First-principles data

Compound & Case & Functional & Remark & Result \\
\hline
OH-terminated α-cristobalite SiO$_{2}$(101) bearing 4.9 single Si–OH groups per square nanometer & C atom (in C9H17HfN2O3; bonded to H, 2 C and Hf) of the adsorbed product of the step O-Hf(C5H5)(NMe2)2* + O3 → O-Hf(NMe2)2(C5H5O3)* (earlier: HfCp(NMe2)3 binds at O-H and loses NMe2 as HNMe2), surface coverage 0.61 nm⁻² & r2SCAN+rVV10 & the product may have lower forms & length of the C–H bond 1.10 angstrom; shortest C–C bond length 1.48 angstrom; maximum C–C bond length 1.54 angstrom; length of the C–Hf bond 2.27 angstrom; height relative to the topmost heavy atom of the surface before adsorption 2.5 angstrom \\
hydroxylated monoclinic HfO2(-111), with 2.3 terminal OH and 2.3 bridging OH per nm² & C atom (bonded to 2 H and 2 C; one of 2 alike) of intact adsorbed BuOH, coverage 0.76 per nm² & r2SCAN+rVV10 & - & length of the C–H bond 1.10 angstrom; C-C bond distance 1.52 angstrom; height relative to the topmost heavy atom of the surface before adsorption 2.3 angstrom \\
Si(100)-(2×1), with one F on each dimer atom & C atom (in C2H4O2; bonded to 3 H and C) of reacted acetic acid (inserted into a surface Si-Si bond), coverage 0.85 per nm² & r2SCAN+rVV10 & other products may be lower & length of the C–H bond 1.09 angstrom; C-C bond distance 1.51 angstrom; height relative to the topmost heavy atom of the surface before adsorption 1.3 angstrom \\
gaseous butanal & C atom (bonded to 2 H and 2 C; C-C 1.52 Å), isolated molecule & r2SCAN+rVV10 & - & length of the C–H bond 1.09 angstrom \\